Relaxed structures from a DFT study of Si on Ga's site at the Ga core of the 90° Shockley partial in GaP (F-43m)

They can include metastable forms and reference structures, such as a clean host or a free molecule. Learned potentials proposed many of the starting structures, and made any amorphous part.

The defect in the dipole's cell (Ga287P288Si, net moment 1 μB), relaxed in r2SCAN:
576
Lattice="18.8726 -18.9398 0.0166 21.1277 18.9398 -0.0294 0 0 15.4207" pbc="T T T"
Ga 21.842 -15.374 0.01
P 21.746 -13.012 0.008
Ga 17.301 -12.219 0.009
P 10.556 -9.86 0.016
P 17.274 -9.851 0.008
P 23.92 -9.836 0.004
Ga 19.507 -9.069 0.009
P 19.546 -6.704 0.011
P 26.16 -6.714 0.009
Ga 28.379 -5.959 0.027
Ga 8.261 -5.882 0.012
Ga 15.096 -5.906 0.004
Ga 21.777 -5.912 0.011
P 28.44 -3.594 0.025
P 8.166 -3.519 0.01
P 15.226 -3.538 0.004
P 21.903 -3.547 0.012
Ga 3.653 -2.754 0.01
Ga 17.503 -2.759 0.01
Ga 24.139 -2.754 0.012
P 17.844 -0.408 0.011
Ga 1.049 0.401 0.009
Ga 20.082 0.406 0.002
P 34.078 2.711 -0.009
P 13.812 2.839 0.012
P 20.342 2.762 0.007
Ga 16.027 3.596 0.011
Ga 22.588 3.562 0.008
P 16.062 5.935 0.011
P 22.686 5.923 0.005
P 29.43 5.864 0.024
Ga 18.276 6.714 0.004
Ga 24.928 6.702 0.008
Ga 31.675 6.684 -0.006
P 11.667 9.049 -0.005
P 18.291 9.067 0.003
P 24.956 9.07 0
Ga 13.88 9.802 0.019
Ga 20.503 9.865 -0.004
Ga 27.192 9.862 0.007
P 13.857 12.141 0.05
P 20.462 12.225 -0.013
P 27.162 12.233 -0.009
Ga 16.049 12.941 -0.016
Ga 22.676 13.02 -0.015
P 3.297 -0.4 0.064
Ga 7.609 0.401 0.051
Ga 29.42 3.472 0.076
Ga 30.666 -2.904 0.197
Si 13.442 0.619 0.247
P 31.28 -0.609 0.673
Ga 11.158 0.586 1.289
P 33.329 -0.611 1.615
P 11.755 -3.436 1.782
P 10.559 2.827 1.812
P 16.32 -16.17 1.928
Ga 18.536 -15.368 1.935
P 18.425 -13.008 1.934
P 25.038 -12.978 1.915
Ga 13.91 -12.254 1.935
Ga 20.643 -12.22 1.934
P 13.908 -9.865 1.931
P 20.613 -9.859 1.934
P 27.216 -9.858 1.921
Ga 16.152 -9.067 1.938
Ga 22.828 -9.062 1.935
Ga 29.435 -9.133 1.935
Ga 9.437 -9.033 1.949
P 29.427 -6.8 1.947
P 16.195 -6.691 1.943
P 22.862 -6.705 1.937
P 9.445 -6.634 1.936
Ga 18.445 -5.914 1.94
Ga 25.081 -5.924 1.937
Ga 11.703 -5.829 1.871
P 25.185 -3.564 1.939
P 4.821 -3.529 1.945
P 18.575 -3.547 1.947
Ga 33.76 -2.93 1.91
Ga 14.091 -2.703 1.889
Ga 20.83 -2.748 1.938
P 21.154 -0.395 1.924
P 27.736 -0.446 1.909
P 14.614 -0.339 1.932
Ga 16.849 0.419 1.944
Ga 23.432 0.402 1.892
Ga 37.754 0.41 1.883
P 4.07 2.766 1.919
P 17.053 2.771 1.942
P 23.704 2.758 1.924
Ga 32.83 3.433 1.92
Ga 25.99 3.515 1.936
Ga 6.237 3.616 1.891
Ga 19.275 3.565 1.938
Ga 12.713 3.668 1.93
P 32.794 5.839 1.913
P 19.363 5.922 1.933
P 26.056 5.893 1.928
P 12.768 5.989 1.923
Ga 8.363 6.746 1.877
Ga 14.983 6.717 1.941
Ga 21.586 6.718 1.932
P 14.984 9.055 1.949
P 21.613 9.081 1.926
P 28.333 9.063 1.934
Ga 17.187 9.844 1.931
Ga 23.84 9.874 1.925
P 17.148 12.196 1.925
P 23.81 12.24 1.916
Ga 19.344 13.002 1.915
Ga 26.038 13.044 1.921
P 19.233 15.36 1.898
Ga 21.424 16.169 1.898
P 21.107 18.531 1.898
Ga 31.634 -6.079 2.017
Ga 27.408 -2.803 1.961
Ga 7.051 -2.684 1.976
Ga 4.445 0.41 1.974
P 30.497 2.661 2.041
Ga 28.313 6.668 1.962
P 31.613 -3.757 2.122
P 6.737 -0.328 2.092
Ga 29.94 0.353 2.328
P 11.329 -0.356 3.504
P 36.599 -0.415 3.748
Ga 34.295 0.377 3.696
P 12.809 -6.631 3.832
Ga 10.745 -2.656 3.766
P 24.424 -0.404 3.85
Ga 1.07 0.406 3.835
P 34.043 2.73 3.826
P 13.751 2.776 3.833
P 7.281 2.887 3.836
Ga 36.289 3.547 3.818
Ga 9.476 3.653 3.777
P 9.468 5.99 3.792
P 24.976 9.088 3.848
P 20.456 12.217 3.843
P 27.217 12.289 3.843
Ga 22.668 13.012 3.84
P 22.551 15.372 3.828
Ga 18.121 16.169 3.816
P 19.647 -16.172 3.861
Ga 21.851 -15.373 3.866
P 15.064 -13.026 3.858
P 21.744 -13.016 3.862
Ga 17.297 -12.227 3.861
Ga 23.947 -12.221 3.857
P 10.557 -9.868 3.87
P 17.275 -9.86 3.861
P 23.91 -9.869 3.86
Ga 19.507 -9.073 3.861
Ga 26.118 -9.098 3.853
Ga 12.79 -9.029 3.852
P 26.123 -6.758 3.865
P 19.549 -6.709 3.863
Ga 28.337 -6.044 3.872
Ga 15.071 -5.861 3.858
Ga 21.777 -5.911 3.863
Ga 8.333 -5.776 3.87
P 28.359 -3.726 3.88
P 21.901 -3.551 3.863
P 34.84 -3.623 3.864
P 15.165 -3.476 3.865
P 8.353 -3.359 3.871
Ga 3.631 -2.763 3.861
Ga 24.134 -2.757 3.868
Ga 17.468 -2.739 3.866
P 3.3 -0.403 3.858
P 17.804 -0.389 3.911
Ga 13.514 0.412 3.9
Ga 20.072 0.405 3.867
Ga 26.669 0.354 3.857
P 27.079 2.71 3.886
P 20.351 2.761 3.86
Ga 15.962 3.555 3.866
Ga 22.6 3.555 3.855
P 29.427 5.849 3.911
P 16.049 5.91 3.866
P 22.697 5.923 3.853
Ga 11.671 6.741 3.853
Ga 18.263 6.698 3.861
Ga 24.941 6.711 3.853
Ga 31.675 6.671 3.85
P 11.666 9.074 3.857
P 18.286 9.054 3.855
Ga 13.885 9.803 3.885
Ga 20.496 9.857 3.853
Ga 27.217 9.898 3.855
P 13.867 12.135 3.918
Ga 16.045 12.961 3.858
Ga 30.515 -2.907 4.035
Ga 29.401 3.451 3.973
Ga 7.72 0.579 4.093
P 30.067 -0.645 4.455
Ga 9.942 0.58 5.147
P 27.82 -0.521 5.687
P 33.475 -0.466 5.694
Ga 37.725 0.399 5.692
P 10.525 2.819 5.681
Ga 8.372 6.735 5.738
P 19.233 15.371 5.75
P 21.118 18.542 5.728
P 16.297 -16.177 5.778
Ga 18.522 -15.378 5.786
P 18.417 -13.015 5.791
P 25.039 -12.978 5.795
Ga 13.939 -12.22 5.786
Ga 20.637 -12.226 5.791
P 20.605 -9.864 5.792
P 27.222 -9.861 5.777
P 13.921 -9.843 5.776
Ga 16.16 -9.053 5.783
Ga 22.821 -9.068 5.786
Ga 29.435 -9.113 5.803
Ga 9.436 -9.036 5.797
P 29.43 -6.778 5.811
P 16.197 -6.682 5.777
P 22.85 -6.713 5.793
P 9.445 -6.637 5.795
Ga 18.446 -5.912 5.786
Ga 25.068 -5.937 5.793
Ga 11.7 -5.821 5.778
P 4.799 -3.555 5.78
P 18.571 -3.55 5.785
P 25.157 -3.587 5.802
P 11.753 -3.426 5.776
Ga 20.822 -2.753 5.787
Ga 27.362 -2.809 5.782
Ga 33.736 -2.831 5.781
Ga 7.015 -2.698 5.782
Ga 14.072 -2.676 5.827
P 21.132 -0.4 5.79
Ga 4.291 0.401 5.816
Ga 16.679 0.408 5.842
Ga 23.371 0.409 5.781
P 4.064 2.77 5.78
P 17.027 2.758 5.793
P 23.682 2.763 5.79
Ga 19.258 3.548 5.785
Ga 25.954 3.545 5.79
Ga 32.903 3.526 5.795
Ga 6.242 3.615 5.786
Ga 12.721 3.585 5.768
P 12.754 5.934 5.77
P 19.36 5.911 5.785
P 26.042 5.915 5.789
P 32.837 5.9 5.775
Ga 14.964 6.698 5.796
Ga 21.585 6.706 5.781
Ga 28.297 6.69 5.814
P 14.98 9.042 5.809
P 21.612 9.07 5.777
P 28.328 9.076 5.789
Ga 17.186 9.831 5.783
Ga 23.838 9.861 5.775
P 17.154 12.181 5.776
P 23.802 12.225 5.766
Ga 19.344 13.008 5.768
Ga 26.028 13.025 5.765
Ga 21.426 16.178 5.753
Ga 31.636 -6.038 5.859
P 31.609 -3.704 5.926
P 6.48 -0.383 5.852
P 14.385 -0.324 5.942
P 30.675 2.675 5.909
Ga 31.306 0.37 6.135
P 9.796 -0.375 7.357
Ga 10.394 -2.669 7.614
Ga 26.721 0.362 7.592
Ga 34.552 0.373 7.576
Ga 9.489 3.629 7.623
P 19.639 -16.174 7.715
Ga 21.843 -15.374 7.719
P 15.069 -13.011 7.717
P 21.748 -13.012 7.717
Ga 17.299 -12.215 7.719
Ga 23.944 -12.186 7.711
P 10.553 -9.865 7.727
P 17.269 -9.846 7.718
P 23.921 -9.837 7.714
Ga 12.794 -9.054 7.707
Ga 19.502 -9.067 7.718
Ga 26.138 -9.068 7.705
P 12.835 -6.673 7.686
P 19.535 -6.703 7.721
P 26.16 -6.717 7.717
Ga 28.376 -5.956 7.734
Ga 8.261 -5.88 7.723
Ga 15.092 -5.897 7.713
Ga 21.765 -5.913 7.719
P 21.879 -3.552 7.723
P 28.433 -3.597 7.73
P 34.838 -3.649 7.694
P 8.172 -3.518 7.72
P 15.217 -3.534 7.713
Ga 3.654 -2.754 7.719
Ga 17.489 -2.756 7.718
Ga 24.108 -2.751 7.715
P 17.821 -0.407 7.72
P 24.431 -0.403 7.701
P 36.755 -0.422 7.662
Ga 1.051 0.401 7.719
Ga 20.055 0.404 7.707
P 27.078 2.718 7.703
P 34.077 2.713 7.706
P 7.331 2.777 7.691
P 20.336 2.758 7.716
P 13.818 2.886 7.712
Ga 16.009 3.612 7.719
Ga 22.581 3.559 7.715
Ga 36.3 3.564 7.692
P 29.424 5.845 7.735
P 22.684 5.921 7.714
P 9.463 5.968 7.66
P 16.077 5.951 7.721
Ga 11.671 6.717 7.694
Ga 18.283 6.724 7.713
Ga 24.926 6.703 7.717
Ga 31.666 6.677 7.703
P 11.668 9.051 7.702
P 18.298 9.074 7.713
P 24.955 9.071 7.709
Ga 13.877 9.814 7.737
Ga 20.508 9.869 7.704
Ga 27.191 9.861 7.716
P 20.465 12.228 7.696
P 27.163 12.232 7.7
Ga 16.048 12.945 7.7
Ga 22.679 13.021 7.694
P 22.567 15.381 7.682
Ga 18.126 16.149 7.684
P 3.299 -0.399 7.772
Ga 7.593 0.394 7.751
Ga 29.39 3.442 7.784
P 13.852 12.157 7.772
Ga 30.651 -2.894 7.909
Ga 13.388 0.591 7.955
P 31.245 -0.599 8.407
Ga 11.159 0.584 8.994
P 33.312 -0.602 9.329
P 11.764 -3.43 9.497
P 10.55 2.827 9.533
P 16.324 -16.169 9.638
Ga 18.539 -15.366 9.644
P 18.425 -13.007 9.643
P 25.04 -12.98 9.625
Ga 13.906 -12.256 9.645
Ga 20.644 -12.221 9.644
P 13.904 -9.866 9.641
P 20.61 -9.86 9.643
P 27.218 -9.86 9.629
Ga 22.825 -9.066 9.643
Ga 29.44 -9.143 9.645
P 29.431 -6.81 9.649
P 22.854 -6.709 9.644
P 9.446 -6.634 9.646
Ga 25.073 -5.933 9.641
Ga 11.703 -5.819 9.582
P 25.161 -3.574 9.639
Ga 33.745 -2.92 9.628
Ga 27.378 -2.813 9.647
Ga 14.111 -2.696 9.621
P 27.659 -0.453 9.58
Ga 23.342 0.408 9.616
Ga 37.769 0.413 9.6
P 4.069 2.765 9.628
P 17.045 2.759 9.644
P 23.684 2.76 9.642
Ga 32.826 3.427 9.63
Ga 25.97 3.525 9.64
Ga 6.237 3.613 9.597
Ga 19.261 3.557 9.646
Ga 12.71 3.673 9.609
P 32.787 5.834 9.623
P 19.363 5.917 9.641
P 26.047 5.901 9.644
P 12.764 5.996 9.64
Ga 8.366 6.743 9.584
Ga 14.98 6.718 9.645
Ga 21.584 6.716 9.641
P 21.614 9.08 9.635
P 28.332 9.061 9.644
Ga 17.189 9.844 9.641
Ga 23.84 9.874 9.635
P 17.151 12.195 9.636
P 23.81 12.24 9.626
Ga 19.347 13.001 9.626
Ga 26.039 13.044 9.629
P 19.238 15.36 9.61
Ga 21.429 16.169 9.609
P 21.119 18.531 9.614
Ga 16.147 -9.063 9.65
Ga 9.435 -9.033 9.658
P 16.184 -6.685 9.658
Ga 31.626 -6.056 9.742
Ga 18.435 -5.913 9.652
P 4.823 -3.529 9.654
P 18.555 -3.547 9.662
Ga 7.053 -2.685 9.684
Ga 20.806 -2.75 9.65
P 14.631 -0.382 9.714
P 21.089 -0.394 9.654
Ga 4.446 0.409 9.684
Ga 16.827 0.399 9.672
Ga 28.308 6.665 9.667
P 14.986 9.056 9.659
P 6.735 -0.329 9.801
P 30.48 2.643 9.761
P 31.584 -3.719 9.86
Ga 29.829 0.349 10.038
P 11.306 -0.355 11.225
Ga 34.302 0.382 11.393
P 12.807 -6.633 11.543
Ga 10.742 -2.651 11.474
P 36.603 -0.414 11.456
Ga 1.08 0.406 11.549
Ga 26.596 0.374 11.477
P 34.048 2.733 11.533
P 13.745 2.768 11.529
P 7.277 2.888 11.547
Ga 36.295 3.55 11.527
Ga 9.47 3.66 11.471
P 9.465 5.995 11.507
P 22.555 15.371 11.538
Ga 18.124 16.169 11.525
P 19.649 -16.173 11.571
Ga 21.853 -15.375 11.576
P 15.065 -13.024 11.567
P 21.744 -13.018 11.572
Ga 17.298 -12.227 11.569
Ga 23.946 -12.225 11.566
P 10.555 -9.869 11.579
P 17.274 -9.86 11.57
P 23.907 -9.875 11.569
Ga 19.506 -9.074 11.571
Ga 26.115 -9.11 11.561
Ga 12.788 -9.03 11.562
P 26.115 -6.772 11.57
P 19.544 -6.711 11.572
Ga 28.336 -6.088 11.574
Ga 15.069 -5.864 11.588
Ga 21.772 -5.916 11.571
Ga 8.332 -5.776 11.578
P 28.322 -3.77 11.563
P 21.889 -3.555 11.571
P 34.841 -3.623 11.57
P 15.159 -3.481 11.606
P 8.352 -3.36 11.582
Ga 3.634 -2.763 11.57
Ga 24.118 -2.765 11.565
Ga 17.46 -2.74 11.59
P 3.309 -0.403 11.574
P 17.795 -0.39 11.648
P 24.379 -0.407 11.553
Ga 13.497 0.404 11.61
Ga 20.053 0.407 11.609
P 27.068 2.711 11.59
P 20.344 2.762 11.574
Ga 15.956 3.549 11.56
Ga 22.59 3.562 11.568
P 16.048 5.904 11.57
P 22.693 5.928 11.568
P 29.423 5.852 11.621
Ga 11.672 6.733 11.569
Ga 18.262 6.695 11.566
Ga 24.936 6.717 11.567
Ga 31.673 6.671 11.56
P 11.667 9.068 11.574
P 18.287 9.05 11.564
P 24.974 9.092 11.561
Ga 13.885 9.799 11.593
Ga 20.497 9.855 11.562
Ga 27.216 9.898 11.564
P 13.869 12.133 11.626
P 20.458 12.215 11.553
P 27.217 12.289 11.552
Ga 16.048 12.96 11.567
Ga 22.671 13.011 11.551
Ga 29.397 3.458 11.683
Ga 30.441 -2.926 11.791
Ga 7.713 0.581 11.802
P 29.872 -0.618 12.324
Ga 9.934 0.577 12.853
P 27.811 -0.604 13.242
P 33.437 -0.467 13.367
Ga 37.728 0.4 13.399
P 10.507 2.818 13.387
Ga 8.368 6.737 13.449
P 21.12 18.541 13.437
P 16.3 -16.177 13.487
Ga 18.524 -15.379 13.496
P 18.417 -13.016 13.5
P 25.037 -12.978 13.507
Ga 13.943 -12.218 13.495
Ga 20.637 -12.229 13.5
P 20.604 -9.867 13.501
P 27.219 -9.86 13.49
P 13.923 -9.842 13.486
Ga 16.164 -9.059 13.496
Ga 22.819 -9.075 13.495
Ga 29.434 -9.119 13.516
Ga 9.436 -9.037 13.507
P 29.429 -6.784 13.523
P 16.204 -6.691 13.494
P 22.846 -6.72 13.5
P 9.443 -6.639 13.505
Ga 25.064 -5.958 13.5
Ga 18.452 -5.915 13.5
Ga 11.699 -5.831 13.489
P 4.799 -3.555 13.492
P 18.58 -3.553 13.499
P 25.136 -3.605 13.502
P 11.741 -3.436 13.488
Ga 27.35 -2.912 13.48
Ga 20.832 -2.753 13.503
Ga 33.732 -2.833 13.48
Ga 7.014 -2.701 13.49
P 21.152 -0.401 13.511
Ga 4.299 0.401 13.535
Ga 23.389 0.415 13.5
P 4.064 2.768 13.493
P 17.027 2.765 13.498
P 23.682 2.768 13.501
Ga 25.951 3.547 13.495
Ga 32.917 3.535 13.502
Ga 6.24 3.615 13.496
Ga 12.703 3.559 13.451
Ga 19.262 3.554 13.498
P 12.756 5.912 13.491
P 19.356 5.914 13.497
P 26.043 5.915 13.499
P 32.84 5.906 13.484
Ga 14.964 6.687 13.498
Ga 21.582 6.71 13.494
Ga 28.296 6.696 13.524
P 14.98 9.03 13.514
P 21.61 9.072 13.49
P 28.327 9.08 13.499
Ga 17.186 9.825 13.491
Ga 23.838 9.862 13.488
P 17.156 12.176 13.483
P 23.802 12.227 13.478
Ga 19.346 13.005 13.477
Ga 26.028 13.025 13.475
P 19.236 15.369 13.457
Ga 21.429 16.177 13.462
Ga 31.637 -6.05 13.564
P 31.607 -3.711 13.632
Ga 14.048 -2.689 13.565
P 6.492 -0.382 13.574
Ga 16.691 0.424 13.574
P 30.684 2.695 13.618
P 14.352 -0.297 13.72
Ga 31.295 0.394 13.89
P 9.825 -0.376 15.068
Ga 10.387 -2.68 15.323
Ga 26.863 0.379 15.339
Ga 34.535 0.366 15.263
Ga 9.486 3.637 15.327
P 19.638 -16.174 15.427
P 15.07 -13.013 15.427
Ga 23.942 -12.185 15.423
Ga 12.799 -9.056 15.418
Ga 26.136 -9.067 15.417
P 12.838 -6.675 15.397
P 34.841 -3.652 15.391
P 24.549 -0.406 15.365
P 36.743 -0.423 15.358
P 27.113 2.731 15.396
P 7.333 2.78 15.405
Ga 36.301 3.561 15.4
P 9.459 5.972 15.373
Ga 11.668 6.714 15.404
P 22.565 15.381 15.393
Ga 18.127 16.149 15.387
